r2SCAN run on monoclinic KBi(NH₃) [No. 8] finished: ΔH_f = -0.38 eV atom⁻¹
r2SCAN run on orthorhombic YPdGa [No. 62] finished: CIELAB lightness L* = 77, redness (a*) = 5, yellowness (b*) = 12, CIELAB chroma C* = 13
r2SCAN run on LaAuZn2Ge [Imm2] finished: Zn 3d orbital occupancy per atom = 10, mean energy of the filled zinc 3d states measured from the Fermi level = -7.48 eV, Ge 4s orbital occupancy per atom = 1.5, mean energy of the filled germanium 4s states measured from the Fermi level = -8.75 eV, Ge 4p orbital occupancy per atom = 3.5, mean energy of the filled germanium 4p states measured from the Fermi level = -2.85 eV
r2SCAN run on monoclinic Sr₈In₂Ga [No. 12] finished: modulus of rigidity = 13.9 GPa, Young modulus = 33.8 GPa, Poisson's ratio ν = 0.22, crystal density = 3.75 g cm⁻³, K = 19.5 GPa, universal elastic anisotropy index = 0.58
r2SCAN run on tetragonal MgZr₂Au₂ [No. 127] finished: optical reflectivity R at 450 nm = 54 %, optical reflectivity R at 550 nm = 53 %, optical reflectivity R at 633 nm = 57 %, optical reflectivity R at 650 nm = 58 %
r2SCAN+U run on monoclinic NaTl₃Cu₄Te₂O₁₂ [No. 12] finished: Tl 6s orbital occupancy per atom = 1.8, Tl 6s-band center vs. VBM (occupied states) = -3.39 eV, Tl 6p orbital occupancy per atom = 0.7, Tl 6p-band center vs. VBM (occupied states) = -3.14 eV, Cu 3d orbital occupancy per atom = 9.2, Cu 3d-band center vs. VBM (occupied states) = -3.38 eV
r2SCAN run on orthorhombic AgAu₄Zn₈ [No. 25] finished: plasma energy = 6.30 eV, root-mean-square Fermi velocity = 9.79 ×10⁵ m/s, ρλ = 13.0 ×10⁻¹⁶ Ω m², smallest intraband plasma frequency = 4.68 eV, max. plasma freq. = 7.47 eV, product of resistivity and electron mean free path along the most favourable axis = 9.99 ×10⁻¹⁶ Ω m²
r2SCAN run on orthorhombic CuZnSe₂ [No. 31] finished: Cu 3d orbital occupancy per atom = 9.6, mean energy of the filled copper 3d states measured from the Fermi level = -2.38 eV, Zn 3d orbital occupancy per atom = 10, mean energy of the filled zinc 3d states measured from the Fermi level = -6.68 eV, Se 4p orbital occupancy per atom = 5.0, mean energy of the filled selenium 4p states measured from the Fermi level = -2.88 eV
r2SCAN run on monoclinic HfTi₂Ni₂Pd₂As₄ [No. 6] finished: plasma energy = 0.88 eV, root-mean-square Fermi velocity = 1.86 ×10⁵ m/s, ρλ = 132 ×10⁻¹⁶ Ω m², smallest intraband plasma frequency = 0.60 eV, max. plasma freq. = 1.04 eV, product of resistivity and electron mean free path along the most favourable axis = 95.4 ×10⁻¹⁶ Ω m²
r2SCAN+rVV10 run on TaMo4S10 [P1] finished: Ta 5d PDOS at E_F (states/eV/Ta atom) = 0.48, Mo 4d PDOS at E_F (states/eV/Mo atom) = 0.47, S 3p PDOS at E_F (states/eV/S atom) = 0.096
r2SCAN run on monoclinic Rb₃H₃P₂O₈ [No. 12] finished: valence-band separation E_v1 − E_v2 = 0.00 eV
r2SCAN+rVV10 run on Pb2US4I [C2/m] finished: largest local spin moment inside an integration sphere = 1.20 μ_B
HSE06 run on CaCdMnF6 [P42nm] finished: calculated minimum direct band gap = 4.20 eV
r2SCAN run on hilgardite-3A (Ca2B5O9Cl·H2O) [P1] finished: ΔH_f = -2.58 eV atom⁻¹
r2SCAN run on Lu3TaO7 [Cmcm] finished: effective hole mass parallel to b = 1.9 m₀, effective mass of holes in the a direction = 2.1 m₀, effective hole mass along the crystallographic c axis = 3.6 m₀
r2SCAN+SOC run on monoclinic Ba₃B₁₀O₁₇Br₂ [No. 15] finished: r2SCAN gap with SOC = 5.13 eV